Crystal	Space group	System	Method	Remark	Average DOS within approximately ±0.2 eV of the Fermi level [states/eV per atom]
L12 VRh3	-	+1.6% biaxial (001) strain at constant perpendicular cell length	PBEsol+SOC	doubtful: the average over energy may be far from the value at the Fermi level itself, and can even change the other way	0.647
Ru4RhNi	P3m1, No. 156	at 2.5 GPa	r²SCAN+rVV10	-	0.957